Simulation summary

With SG4, we obtain for a (110) slab of tantalum(IV) oxide (space group I4_1/a, no. 88) (10.2 Å slab) an electronic DOS in a window of about ±0.2 eV centered on the Fermi energy of 0.235 states/eV per atom. With DFT-r2SCAN, we obtain for a (100) slab of Nb3TaC2 (space group Pmn2_1, no. 31) (6.1 Å slab) an electronic DOS in a window of about ±0.2 eV centered on the Fermi energy of 0.712 states/eV per atom. With DFT-PBEsol, we obtain for the (010) surface of Cu2AsSe2S (space group Cmc21) (11.0 Å film) an electronic DOS in a window of about ±0.2 eV centered on the Fermi energy of 0.542 states/eV per atom. Calculations on MgHf2S4 (space group C2/m) with HSE12s yield an electronic DOS in a window of about ±0.2 eV centered on the Fermi energy of 0.312 states/eV per atom. Calculations on a (100) slab of Sb4SeTe5 (space group Imm2, no. 44) (8.7 Å slab) with DFT-HSE06 yield an electronic DOS in a window of about ±0.2 eV centered on the Fermi energy of 0.289 states/eV per atom. With DFT-PBEsol, we obtain for the (010) surface of Hf2S3 (space group C2/m) (5.3 Å film) an electronic DOS in a window of about ±0.2 eV centered on the Fermi energy of 0.493 states/eV per atom. Calculations on a (110) slab of Mo3Ta3C4 (space group P4mm, no. 99) (6.6 Å slab) with DFT-PBEsol yield an electronic DOS in a window of about ±0.2 eV centered on the Fermi energy of 0.545 states/eV per atom. Calculations on a (100) slab of Sc3Sb2Te (space group C2/m, no. 12) (14.5 Å slab) with r2SCAN+SOC yield an electronic DOS in a window of about ±0.2 eV centered on the Fermi energy of 0.431 states/eV per atom. Calculations on the (101) surface of MgSc4Al5 (space group P4/mmm) (12.5 Å film) with DFT-PBEsol yield an electronic DOS in a window of about ±0.2 eV centered on the Fermi energy of 0.798 states/eV per atom. Calculations on a (001) slab of MnTa2 (space group I4/mmm, no. 139) (4.8 Å slab) with MS-B86bl yield an electronic DOS in a window of about ±0.2 eV centered on the Fermi energy of 1.010 states/eV per atom, a spin polarization near the Fermi level of 9.81 % and a maximum spin magnetic moment on a single atom of 0.690 μ_B. With r2SCAN+rVV10, we obtain for the (001) surface of ZrFe4Si2 (space group P42/mnm) (9.2 Å film) an electronic DOS in a window of about ±0.2 eV centered on the Fermi energy of 0.599 states/eV per atom, a spin polarization near the Fermi level of -33.87 % and a maximum spin magnetic moment on a single atom of 2.890 μ_B. Calculations on the (010) surface of Sr2Pt2In (space group C2/c) (11.9 Å film) with DFT-PBEsol yield an electronic DOS in a window of about ±0.2 eV centered on the Fermi energy of 0.436 states/eV per atom. With DFT-r2SCAN, we obtain for the (10-10) surface of TaV2 (space group P63/mmc) (13.1 Å film) an electronic DOS in a window of about ±0.2 eV centered on the Fermi energy of 0.930 states/eV per atom. With DFT-r2SCAN, we obtain for a (110) slab of Co2CrGe Heusler alloy (6.0 Å slab) an electronic DOS in a window of about ±0.2 eV centered on the Fermi energy of 0.868 states/eV per atom, a spin polarization near the Fermi level of 46.88 % and a maximum spin magnetic moment on a single atom of 3.053 μ_B. With DFT-r2SCAN, we obtain for a (110) slab of InZnAuSc (space group F-43m, no. 216) (7.0 Å slab) (remark: doubtful) an electronic DOS in a window of about ±0.2 eV centered on the Fermi energy of 0.598 states/eV per atom. Calculations on a slab cut parallel to the (10-10) plane of AlZn2Pd6La3 (~10 Å thick, indexed on the ordered crystal's axes, outermost La replaced by Y) with DFT-PBEsol (remark: doubtful: the cells may differ in a second way, such as a distortion that only some of them made, so their differences needn't come from the stated change) yield an electronic DOS in a window of about ±0.2 eV centered on the Fermi energy of 0.466 states/eV per atom.